Calculations on the BaZrO3 (100)/cubic SrZrO3 (100) interface with r2SCAN+rVV10 yield a work of separation of 2.76 J/m², a shortest distance across of 2.06 Å and an interface dipole of 0.891 eV.
With r2SCAN+rVV10, we obtain for the MgCl2 (0001)/Sb2Te2Se (0001) interface a work of separation of 0.179 J/m², a shortest distance across of 3.69 Å and an interface dipole of -0.0386 eV.